Simulation summary

formula  symmetry  system  functional  result
triclinic C$_{15}$H$_5$NO$_9$Ru$_3$S  P-1, triclinic  ruthenium-99 Mössbauer spectra  r2SCAN+rVV10  mean isomer shift against Ru metal -0.06 mm/s
tetragonal Mn$_3$NiPt$_4$  I4/mmm, tetragonal  -  r2SCAN meta-GGA  states at Fermi level with spin-orbit coupling 0.44 per eV per atom; cohesive energy with spin-orbit coupling 4.95 eV/atom